DFT results

## Ir11Ni (space group P-6m2, No. 187), at p = 6 GPa
DFT (PBE) results
dilatation ΔV/V: -1.721 %

## LaTiPt2 (space group Fm-3m, No. 225)
r2SCAN meta-GGA results
remark: not the ground state
volume per atom: 20.5 A^3/atom

## CsPt2Se3 (space group R-3m, No. 166), +0.5% (0001) biaxial strain
HSE06@PBE results
calculated energy gap: 1.67 eV

## YHF (space group F-43m), at 12 GPa
DFT-LDA results
density of states within about 0.2 eV of the Fermi energy: 0.352 states/eV per atom
average v_F: 4.922 10⁵ m/s

## Cd5ZnS5Se (space group P2)
GLLB-SC results
average electron effective mass: 0.16 m0

## Mo2Pt4NiSi5 (space group Pm, No. 6), +2% uniaxial deformation along [001], cell otherwise fixed
r2SCAN meta-GGA results
calculated energy gap: 0.00 eV

## mullite-type Bi2Ga2Al2O9
DFT (PBEsol) results
volume per atom: 12.4 A^3/atom

## GaAlNP (space group Pmm2, No. 25), +0.75% strain applied along the [100] axis
DFT (PBEsol) results
distance from Al to its farthest first-shell neighbor: 1.966 Å
average transverse strain: -0.228 %

## ordered Ta0.25Nb0.75Sb (space group Pmm2, No. 25)
DFT (PBE) results
K_0: 128 GPa

## Ga2AlP3 (space group P-3m1, No. 164)
DFT-LDA results
density of states within about 0.2 eV of the Fermi energy: 0.472 states/eV per atom

## perovskite-type Mn4C, -1% (111) biaxial strain
optB86b-vdW results
remark: doubtful
density of states within about 0.2 eV of the Fermi energy: 0.811 states/eV per atom
spin polarization near E_F: 46.41 %
maximum site-projected spin moment: 3.104 μ_B
strain energy E_s: 2.873 meV atom⁻¹
mean in-plane normal stress in the tension-positive convention: -4.317 GPa

## Ru3Cu3Al2 (space group R-3m, No. 166)
SevenNet-l3i5 (machine-learned potential) results
volume per atom: 13.6 A^3/atom

## AuPd4In3 (space group P-6m2, No. 187), constrained to the AuAg4In3 lattice
DFT (PBEsol) results
mean nearest-neighbour distance: 2.811 Å
⟨d⟩ from the Pd site to its 12 NNs: 2.914 Å

## α-PbO2-type SnO2
DFT (PBEsol) results
average electron effective mass: 0.17 m0
measured: SnO2 (P42/mnm): electron mass = 0.3 m_e (density-of-states)

## Ti2MnIr (space group P4/mmm)
r2SCAN meta-GGA results
remark: doubtful: it includes the strain energy of another functional's geometry
formation energy: -0.67 eV per atom

## WTi3O8 (space group C2/m, No. 12), +1.5% (010) biaxial strain
DFT (PBE) results
volume per atom: 11.2 A^3/atom